Simulation summary

Compound; Case; Method; Remark; Result
(CH3)2NNH2* on CH3-precovered Ru(0001), 5.9 CH3 nm⁻²; 1.02 nm² cell; optB88-vdW//rev-vdW-DF2; the same calculation in rev-vdW-DF2 missed its lab check on clean surfaces; "adsorption energy, with more negative values meaning stronger binding -1.14 eV; change in adsorbate binding energy from the clean surface (positive = weakened, negative = strengthened) 0.67 eV"
AlEt3 adsorbed on GaN(0001), with NH2 on three in four of the top Ga atoms and NH3 on the rest; coverage 0.95 per nm², intact; r²SCAN+rVV10; "not checked against measurements; the slab has an unscreened polarization field; counts from the monomer, though the vapour can be largely dimers"; Ead (negative values indicate attraction to the surface) -1.21 eV
NiCp2 adsorbed on bare monoclinic HfO2(-111); coverage 0.76 per nm², intact; r²SCAN+rVV10; not checked against measurements; Ead (negative values indicate attraction to the surface) -1.05 eV
GaMe3 adsorbed on hydroxylated monoclinic ZrO2(-111), with 2.3 terminal OH, 2.3 bridging OH and 2.3 H2O per nm²; coverage 0.75 per nm², intact; rev-vdW-DF2//r²SCAN+rVV10; "not checked against measurements; a bond of the surface opens"; Ead (negative values indicate attraction to the surface) -0.82 eV
N2* on CO-precovered Ir(111), 7.8 CO nm⁻²; 1.03 nm² cell; optB88-vdW//rev-vdW-DF2; the same calculation in rev-vdW-DF2 missed its lab check on clean surfaces; "adsorption energy, with more negative values meaning stronger binding -0.19 eV; change in adsorbate binding energy from the clean surface (positive = weakened, negative = strengthened) 0.41 eV"
H2O adsorbed on Rh(111) precovered with 3.0 CH2CHCH2 per nm²; 1.01 nm² cell; rev-vdW-DF2; this method missed its lab check on clean surfaces; adsorption energy, with more negative values meaning stronger binding -0.34 eV
Mo((CH3)3CN)2(N(CH3)2)2 adsorbed on Mo(110) precovered with 4.6 CO per nm²; 1.75 nm² cell; rev-vdW-DF2; this method missed its lab check on clean surfaces; "adsorption energy, with more negative values meaning stronger binding -4.70 eV; change in adsorbate binding energy from the clean surface (positive = weakened, negative = strengthened) -0.02 eV"
AlI3 on Al-terminated Al3Ta(110) with 17.2 preadsorbed Al atoms per nm²; 1.4 nm² cell; r²SCAN+rVV10//rev-vdW-DF2; the same calculation in rev-vdW-DF2 missed its lab check on clean surfaces; "adsorption energy, with more negative values meaning stronger binding -1.42 eV; change in adsorbate binding energy from the clean surface (positive = weakened, negative = strengthened) 1.32 eV"
Al(CH3)2Cl adsorbed on Al-terminated RuAl(100) precovered with 16.7 O per nm²; 1.07 nm² cell; RPBE//rev-vdW-DF2; "the same calculation in rev-vdW-DF2 missed its lab check on clean surfaces; the surface itself rearranges; the layer rearranges into a lower form than its reference; it may split as it lands; the layer has a lower arrangement that the search missed"; adsorption energy, with more negative values meaning stronger binding -1.57 eV
Si2H6 adsorbed on bare TiN(111), ending in Ti; coverage 1.08 per nm², intact; vdW-DF2; "the same calculation in r2SCAN+rVV10 missed its lab check; at best metastable, as a reacted form is lower in r2SCAN+rVV10"; Ead (negative values indicate attraction to the surface) -1.16 eV
pyridine adsorbed on Si(111), with one OH on each top Si atom; coverage 0.87 per nm², intact; rev-vdW-DF2//r²SCAN+rVV10; "not checked against measurements; an idealized termination"; Ead (negative values indicate attraction to the surface) -0.67 eV
CoCp(CO)2 adsorbed on α-cristobalite SiO2(101) with 4.9 Si-CH3 per nm²; coverage 0.61 per nm², intact; rev-vdW-DF2//r²SCAN+rVV10; not checked against measurements; Ead (negative values indicate attraction to the surface) -0.41 eV
H2O2* on Pt(111); -; rev-vdW-DF2; "this method missed its lab check; some starts fell apart, so it may be short-lived"; "adsorption energy, with more negative values meaning stronger binding -0.50 eV; formation energy ΔEf with respect to gaseous H2O and H2 2.94 eV"
W(CO)6 on unpassivated, bare Ti(0001); coverage 0.84 per nm², intact; r²SCAN+rVV10; "this method missed its lab check; may include a change of the slab's magnetic state; the slab's magnetism is unchecked; the slab's magnetism is probably much exaggerated"; Ead (negative values indicate attraction to the surface) -11.39 eV
C2H2 on Ru/Si-terminated RuSi(110) (CsCl type) with 14.4 Si/nm² precoverage; 0.97 nm² cell; RPBE//rev-vdW-DF2; "the same calculation in rev-vdW-DF2 missed its lab check on clean surfaces; the surface itself rearranges; an adsorbed state may be short-lived"; "adsorption energy, with more negative values meaning stronger binding -1.69 eV; change in adsorbate binding energy from the clean surface (positive = weakened, negative = strengthened) -0.57 eV"
acetic acid adsorbed on GaAs(100)-(2×2), ending in As dimers with one H each; coverage 0.78 per nm², intact; RPBE-D3//r²SCAN+rVV10; not checked against measurements; Ead (negative values indicate attraction to the surface) -0.47 eV